Computed values

## K₈HI₄Cl₃ (space group R-3m)
r²SCAN+rVV10 results
cell volume per atom: 36 A^3/atom

## Ir₂HfSn (space group P6₃/mmc)
DFT-r2SCAN results
reflectance at a wavelength of 450 nm: 49 %
reflectance at a wavelength of 550 nm: 45 %
reflectance at a wavelength of 633 nm: 44 %
reflectance at a wavelength of 650 nm: 43 %

## Sc3CoBi (space group P21/m)
DFT-r2SCAN results
elastic stiffness C46: 1.2 GPa

## KBe₂PuCl₈ (space group R-3)
DFT-HSE06 results
calculated VBM–CBM gap: 3.6 eV